DFT results

| compound | system | theory | remark | ¹⁷O C_Q [MHz] |
|---|---|---|---|---|
| amorphous InGaZnO4 | O atom (bonded to 2 In and 1 Zn; 3.70 Å from the defect) at an O vacancy holding one H (charge +1; as H on metal; the missing O was bonded to 3 In; nearest metals In at 2.0 Å, In at 2.1 Å, In at 2.3 Å, Zn at 3.1 Å and In at 3.1 Å) | LAK on r²SCAN geometries | such values missed their lab check; a learned potential made the glass | 2.86 |